Calculated properties

We ran LDA on Pd5Zn2 in I4/mmm and found that its volume is 13.6 A^3/atom.
We ran r²SCAN on PtBe2 in Fddd and found that its bulk elastic modulus is 196 GPa.
We ran r²SCAN on Zr$_7$I$_6$Br$_8$ in R3 and found that its volume is 29.6 A^3/atom.
When Ni$_7$LuO$_{12}$ in Im-3 is calculated with r²SCAN, the formation energy per atom is -1.37 eV per atom.